When Ca2SnGe [Amm2] is calculated with r2SCAN, the stiffness matrix element C$_{11}$ is 94.2 GPa, the stiffness matrix element C$_{12}$ is 23.2 GPa, the stiffness matrix element C$_{13}$ is 26.6 GPa, the stiffness matrix element C$_{22}$ is 88.5 GPa, the stiffness matrix element C$_{23}$ is 22.1 GPa and the stiffness matrix element C$_{33}$ is 89.6 GPa.
We ran r²SCAN+U on triclinic Fe$_3$TiSb$_2$(PO$_4$)$_6$ [P1, #1] and found that its stiffness matrix element C$_{24}$ is 0.2 GPa, its stiffness matrix element C$_{25}$ is 2.6 GPa, its stiffness matrix element C$_{26}$ is -0.9 GPa, its stiffness matrix element C$_{34}$ is -1.1 GPa, its stiffness matrix element C$_{35}$ is 1.0 GPa and its stiffness matrix element C$_{36}$ is -0.1 GPa.
When orthorhombic lutetium molybdate is calculated with r2SCAN, the stiffness matrix element C$_{44}$ is 28.7 GPa, the stiffness matrix element C$_{55}$ is 13.4 GPa and the stiffness matrix element C$_{66}$ is 13.3 GPa.
When monoclinic TiGeSe$_6$ [C2/m, #12] is calculated with r²SCAN+rVV10, the stiffness matrix element C$_{11}$ is 34.4 GPa, the stiffness matrix element C$_{12}$ is 13.9 GPa, the stiffness matrix element C$_{13}$ is 11.1 GPa, the stiffness matrix element C$_{22}$ is 127 GPa, the stiffness matrix element C$_{23}$ is 19.1 GPa and the stiffness matrix element C$_{33}$ is 55.0 GPa.
When LaPd2SnSb [P4/nmm] is calculated with r2SCAN, the stiffness matrix element C$_{11}$ is 147 GPa, the stiffness matrix element C$_{12}$ is 63.5 GPa, the stiffness matrix element C$_{13}$ is 88.6 GPa, the stiffness matrix element C$_{33}$ is 137 GPa and the stiffness matrix element C$_{66}$ is 32.8 GPa.
When tetragonal Ag$_2$MgAsSe$_4$ [I$\bar{4}$, #82] is calculated with r²SCAN+rVV10 (remark: elastically unstable), the stiffness matrix element C$_{11}$ is 64.1 GPa, the stiffness matrix element C$_{12}$ is 50.8 GPa, the stiffness matrix element C$_{13}$ is 45.0 GPa, the stiffness matrix element C$_{33}$ is 49.5 GPa, the stiffness matrix element C$_{44}$ is 10.9 GPa and the stiffness matrix element C$_{66}$ is -1.0 GPa.
When Y4AgAl12 [Im-3m] is calculated with r2SCAN, the stiffness matrix element C$_{11}$ is 153 GPa, the stiffness matrix element C$_{12}$ is 46.5 GPa and the stiffness matrix element C$_{44}$ is 59.2 GPa.
We ran r2SCAN on Sc3BiP2 [P63/mmc] and found that its stiffness matrix element C$_{11}$ is 129 GPa, its stiffness matrix element C$_{12}$ is 63.6 GPa, its stiffness matrix element C$_{13}$ is 65.2 GPa, its stiffness matrix element C$_{33}$ is 147 GPa and its stiffness matrix element C$_{44}$ is 69.2 GPa.
We ran r2SCAN on orthorhombic K$_2$Pd$_3$S$_4$ [Fddd, #70] and found that its stiffness matrix element C$_{44}$ is 8.8 GPa, its stiffness matrix element C$_{55}$ is 9.9 GPa and its stiffness matrix element C$_{66}$ is 10.0 GPa.
When orthorhombic Y$_3$MgZn [Cmcm, #63] is calculated with r2SCAN, the stiffness matrix element C$_{11}$ is 91.7 GPa, the stiffness matrix element C$_{12}$ is 38.9 GPa, the stiffness matrix element C$_{13}$ is 18.5 GPa, the stiffness matrix element C$_{22}$ is 64.7 GPa, the stiffness matrix element C$_{23}$ is 42.6 GPa and the stiffness matrix element C$_{33}$ is 81.0 GPa.
We ran r2SCAN on YCu2F6 [C2/m] and found that its stiffness matrix element C$_{44}$ is 25.5 GPa, its stiffness matrix element C$_{55}$ is 23.5 GPa, its stiffness matrix element C$_{66}$ is 1.8 GPa, its stiffness matrix element C$_{15}$ is 0.6 GPa, its stiffness matrix element C$_{25}$ is 12.6 GPa and its stiffness matrix element C$_{35}$ is 4.8 GPa.
When tetragonal V$_4$CrGa$_4$ [I4/mmm, #139] is calculated with r2SCAN, the stiffness matrix element C$_{11}$ is 199 GPa, the stiffness matrix element C$_{12}$ is 83.1 GPa, the stiffness matrix element C$_{13}$ is 115 GPa, the stiffness matrix element C$_{33}$ is 185 GPa, the stiffness matrix element C$_{44}$ is 91.6 GPa and the stiffness matrix element C$_{66}$ is 99.8 GPa.
When hexagonal ScGaO$_3$ [P6$_3$/mmc, #194] is calculated with r2SCAN, the stiffness matrix element C$_{11}$ is 321 GPa, the stiffness matrix element C$_{12}$ is 158 GPa, the stiffness matrix element C$_{13}$ is 146 GPa, the stiffness matrix element C$_{33}$ is 293 GPa and the stiffness matrix element C$_{44}$ is 115 GPa.
When Mg14AgAl [P4/mmm] is calculated with r2SCAN, the stiffness matrix element C$_{11}$ is 72.8 GPa, the stiffness matrix element C$_{12}$ is 17.2 GPa, the stiffness matrix element C$_{13}$ is 41.9 GPa, the stiffness matrix element C$_{33}$ is 45.7 GPa, the stiffness matrix element C$_{44}$ is 33.2 GPa and the stiffness matrix element C$_{66}$ is 19.4 GPa.
When Ge2SeS [Pmc21] is calculated with r²SCAN+rVV10, the stiffness matrix element C$_{11}$ is 97.1 GPa, the stiffness matrix element C$_{12}$ is 37.0 GPa, the stiffness matrix element C$_{13}$ is 13.0 GPa, the stiffness matrix element C$_{22}$ is 40.1 GPa, the stiffness matrix element C$_{23}$ is 8.3 GPa and the stiffness matrix element C$_{33}$ is 48.5 GPa.
When orthorhombic BiGaO$_4$ [Cmmm, #65] is calculated with r2SCAN, the stiffness matrix element C$_{11}$ is 435 GPa, the stiffness matrix element C$_{12}$ is 8.4 GPa, the stiffness matrix element C$_{13}$ is 90.2 GPa, the stiffness matrix element C$_{22}$ is 304 GPa, the stiffness matrix element C$_{23}$ is 181 GPa and the stiffness matrix element C$_{33}$ is 361 GPa.
When monoclinic C$_5$H$_6$N$_2$S [C2/c, #15] is calculated with r²SCAN+rVV10, the stiffness matrix element C$_{44}$ is 4.7 GPa, the stiffness matrix element C$_{55}$ is 10.3 GPa, the stiffness matrix element C$_{66}$ is 7.7 GPa, the stiffness matrix element C$_{15}$ is -1.8 GPa, the stiffness matrix element C$_{25}$ is -3.9 GPa and the stiffness matrix element C$_{35}$ is 10.7 GPa.
We ran r2SCAN on monoclinic FeCo$_3$ [P2/m, #10] and found that its stiffness matrix element C$_{46}$ is -32.9 GPa.
We ran r2SCAN on monoclinic BaSn$_2$F$_{10}$ [C2/c, #15] and found that its stiffness matrix element C$_{46}$ is -1.0 GPa.
We ran r2SCAN on orthorhombic LaMg$_2$Pd [Cmcm, #63] and found that its stiffness matrix element C$_{11}$ is 76.5 GPa, its stiffness matrix element C$_{12}$ is 42.7 GPa, its stiffness matrix element C$_{13}$ is 52.2 GPa, its stiffness matrix element C$_{22}$ is 102 GPa, its stiffness matrix element C$_{23}$ is 32.2 GPa and its stiffness matrix element C$_{33}$ is 75.3 GPa.
When Ti5VMn6 [Immm] is calculated with r2SCAN, the stiffness matrix element C$_{44}$ is 52.3 GPa, the stiffness matrix element C$_{55}$ is 73.1 GPa and the stiffness matrix element C$_{66}$ is 50.0 GPa.
We ran r2SCAN on orthorhombic SrCo$_2$GeN [Cmcm, #63] and found that its stiffness matrix element C$_{11}$ is 179 GPa, its stiffness matrix element C$_{12}$ is 48.9 GPa, its stiffness matrix element C$_{13}$ is 86.3 GPa, its stiffness matrix element C$_{22}$ is 242 GPa, its stiffness matrix element C$_{23}$ is 43.8 GPa and its stiffness matrix element C$_{33}$ is 194 GPa.
We ran r2SCAN on tetragonal KCo$_2$As$_2$ [I4/mmm, #139] and found that its stiffness matrix element C$_{11}$ is 122 GPa, its stiffness matrix element C$_{12}$ is 36.7 GPa, its stiffness matrix element C$_{13}$ is 32.1 GPa, its stiffness matrix element C$_{33}$ is 62.0 GPa, its stiffness matrix element C$_{44}$ is 29.0 GPa and its stiffness matrix element C$_{66}$ is 63.4 GPa.
We ran r2SCAN on TaO [Pm-3m] and found that its stiffness matrix element C$_{11}$ is 611 GPa, its stiffness matrix element C$_{12}$ is 120 GPa and its stiffness matrix element C$_{44}$ is 146 GPa.